Compound; Space group; Case; Theory; Ionization energy [eV]
Ba2Mn2OSe2F2; I4/mmm; (101) surface, ending in half a plane of MnO over Ba, from the bulk band edges; DFT-r2SCAN; 2.8
(110) Y3GaO6 surface; #36; top layer O, then Y, from the bulk band edges; DFT-HSE06; 6.3
(10-116) ordered CdTe0.25Se0.75 surface; #160; top layer Cd4TeSe3, then Cd4TeSe3, from the bulk band edges; DFT-HSE06; 5.6
(100) Zr2O(AsO4)2 surface; #12; top layer ZrO3, then O, from the bulk band edges; DFT-HSE06; 8.4
RbCd(CO3)F; P-6m2; (10-10) surface, ending in Rb over 2 O, from the bulk band edges; DFT-HSE06; 4.7
(100) NiMn4O8 surface; #12; top layer 2 O, then Mn, from the bulk band edges; r²SCAN+U; 6.5
(021) Ta2O5 surface; #55; top layer O, then TaO, from the bulk band edges; DFT-HSE06; 10.0
Ca2SbF; Cmce; (001) surface, ending in half a plane of Ca over F, from the bulk band edges; DFT-HSE06; 2.0
(001) ZnScRhO4 surface; #74; top layer half a layer of Rh2O4, then Zn, from the bulk band edges; DFT-HSE06; 6.9
(100) CaB4O7 surface; #31; top layer B, then 2 O, from the bulk band edges; DFT-HSE06; 9.1
(100) YAsP4 surface; #11; top layer Y, then As, from the bulk band edges; DFT-r2SCAN; 5.0
(021) Ba4Ru3O10 surface; #64; top layer Ba, then BaO, from the bulk band edges; DFT-r2SCAN; 2.6
(001) CeTeCl surface; #62; top layer Cl, then Ce, from the bulk band edges; r²SCAN+rVV10; 5.7
(100) AgSnF5 surface; #15; top layer F, then F and AgSnF, from the bulk band edges; DFT-HSE06; 8.9
(100) sodalite-type Mg4P6N12S surface; -; top layer half a layer of P, then 2 Mg, from the bulk band edges; DFT-r2SCAN; 6.4
(11-20) SrMnF6 surface; #166; top layer 2 F, then SrMnF2, from the bulk band edges; DFT-HSE06; 10.8
(111) ordered Mg0.75Zn0.25O surface; #123; top layer ZnO, then MgO, from the bulk band edges; DFT-HSE06; 5.7
(021) PtSnSe surface; #29; top layer half a layer of Se, then Sn, Pt, Se and Sn, from the bulk band edges; DFT-HSE06; 5.1
(31-1) RbLiMoO4 surface; #9; top layer O, then O, from the bulk band edges; DFT-HSE06; 8.2
(02-21) Cu3VTe3S surface; #160; top layer V, then TeS, from the bulk band edges; DFT-HSE06; 4.1
(010) Zn2InPN4 surface; #31; top layer Zn2N2, then N, from the bulk band edges; DFT-HSE06; 6.0
(110) Sr2MnO4 surface; #139; top layer half a layer of O, then Sr2MnO2, from the bulk band edges; DFT-HSE06; 6.6
Sr2ScNbO6; P21/c; (10-1) surface, ending in O over O and O, from the bulk band edges; DFT-r2SCAN; 6.5
(100) tetragonal spinel LiZnNbO4 surface; -; top layer half a layer of Li, then 2 O, from the bulk band edges; DFT-HSE06; 7.3
(100) Fe(SeO3)F surface; #14; top layer O, then Se, from the bulk band edges; r²SCAN+U; 8.4
(01-1) C8H11NO7 surface; #2; top layer H, then O, half a layer of H, half a layer of H, H, NHO, H2O and H3O, from the bulk band edges; DFT-HSE06; 5.3
(001) CuAl3As2Se2 surface; #115; top layer half a layer of Cu, then Se, from the bulk band edges; DFT-r2SCAN; 4.9
(001) Sr2Sb2O7 surface; #74; top layer half a layer of O, then half a layer of Sr2Sb2, half a layer of O and O, from the bulk band edges; DFT-HSE06; 7.2
RuSeS; P213; (110) surface, ending in S over Ru2SeS, from the bulk band edges; DFT-HSE06; 5.9
(101) Ba3GeO5 surface; #130; top layer half a layer of O, then O, O, Ba2O, O, Ba2Ge2, O, Ba2O, O, O, 2 O and O, from the bulk band edges; DFT-r2SCAN; 4.4
CuZnV2O7; C2; (001) surface, ending in Cu over O, from the bulk band edges; DFT-HSE06; 8.1
(100) TlBF4 surface; #62; top layer F (out of BF3), then BF2 (out of BF3), TlF, TlF, BF3, BF3 and TlF, from the bulk band edges; DFT-r2SCAN; 8.9